Computed values

r2SCAN+rVV10 predicts that Mn3SbTe3 (No. 176) (at T = 300 K) (remark: metallic, and in good metals electrons carry most of the heat; the lattice part leaves out scattering by electrons, so may be too high) has a κ_L along a of 0.86 W/mK, a lattice thermal conductivity along the b axis of 0.86 W/mK and a κ_L,c of 1.9 W/mK. r2SCAN gives zinc orthoarsenite (Zn3As2O6) (No. 14) (at T = 600 K) a lattice heat conductivity of 1.0 W/mK, a κ_L (isotopically pure) of 1.0 W/mK, a lattice thermal conductivity of a polycrystal with 100 nm grains of 0.93 W/mK, a thermal diffusivity due to phonons of 0.40 mm²/s, a constant-volume volumetric heat capacity ρc_v of 2.50 MJ/(m³ K) and an anharmonic linewidth/frequency (heat-capacity-weighted, %) of 7.4. r2SCAN gives Ag2MgTiS4 (No. 82) (at T = 300 K) a κ_L along a of 0.66 W/mK, a lattice thermal conductivity along the b axis of 0.66 W/mK and a κ_L,c of 0.62 W/mK. r2SCAN predicts that SrIn2O4 (Pnma) (at 600 K) has a lattice heat conductivity of 3.5 W/mK, a κ_L (isotopically pure) of 3.5 W/mK, a lattice thermal conductivity of a polycrystal with 100 nm grains of 2.9 W/mK, a thermal diffusivity due to phonons of 1.2 mm²/s, a constant-volume volumetric heat capacity ρc_v of 2.96 MJ/(m³ K) and an anharmonic linewidth/frequency (heat-capacity-weighted, %) of 4.7. r2SCAN gives Rb2HgO2 (I4/mmm) (at 300 K) a lattice heat conductivity of 2.2 W/mK, a κ_L (isotopically pure) of 2.2 W/mK, a lattice thermal conductivity of a polycrystal with 100 nm grains of 1.7 W/mK, a thermal diffusivity due to phonons of 1.4 mm²/s, a constant-volume volumetric heat capacity ρc_v of 1.54 MJ/(m³ K) and an anharmonic linewidth/frequency (heat-capacity-weighted, %) of 5.9. r2SCAN gives In4Sb2S9 (No. 165) (at T = 300 K) a lattice heat conductivity of 1.2 W/mK, a κ_L (isotopically pure) of 1.2 W/mK, a lattice thermal conductivity of a polycrystal with 100 nm grains of 1.0 W/mK, a thermal diffusivity due to phonons of 0.70 mm²/s, a constant-volume volumetric heat capacity ρc_v of 1.65 MJ/(m³ K) and an anharmonic linewidth/frequency (heat-capacity-weighted, %) of 7.4. r2SCAN predicts that calcium metaniobate (CaNb2O6) (No. 12) (at T = 300 K) has a lattice heat conductivity of 6.7 W/mK, a κ_L (isotopically pure) of 6.8 W/mK, a lattice thermal conductivity of a polycrystal with 100 nm grains of 4.8 W/mK, a thermal diffusivity due to phonons of 3.0 mm²/s, a constant-volume volumetric heat capacity ρc_v of 2.27 MJ/(m³ K) and an anharmonic linewidth/frequency (heat-capacity-weighted, %) of 2.2. r2SCAN+U gives Fe(TeO3)F (No. 14) (at T = 300 K) a κ_L along a of 5.0 W/mK, a lattice thermal conductivity along the b axis of 4.1 W/mK and a κ_L,c of 5.3 W/mK. r2SCAN gives NaNbS6 (No. 9) (at T = 300 K) a lattice heat conductivity of 1.0 W/mK, a κ_L (isotopically pure) of 1.0 W/mK, a lattice thermal conductivity of a polycrystal with 100 nm grains of 0.86 W/mK, a thermal diffusivity due to phonons of 0.61 mm²/s, a constant-volume volumetric heat capacity ρc_v of 1.69 MJ/(m³ K) and an anharmonic linewidth/frequency (heat-capacity-weighted, %) of 3.6. r2SCAN gives Zr2RuPdSb2 (I-42d) (at 600 K) a κ_L along a of 6.5 W/mK, a lattice thermal conductivity along the b axis of 6.5 W/mK and a κ_L,c of 6.4 W/mK. r2SCAN+U predicts that CaMnRuO6 (No. 149) (at T = 600 K) (remark: metallic, and in good metals electrons carry most of the heat; the lattice part leaves out scattering by electrons, so may be too high) has a κ_L along a of 3.3 W/mK, a lattice thermal conductivity along the b axis of 3.3 W/mK and a κ_L,c of 1.7 W/mK. r2SCAN predicts that α-yttrium fluorosulfide (No. 129) (at T = 300 K) has a κ_L along a of 5.9 W/mK, a lattice thermal conductivity along the b axis of 5.9 W/mK and a κ_L,c of 4.5 W/mK.